Zr5Al3C (P63/mcm), (21-31) surface / r²SCAN / surface energy 1.91 J/m2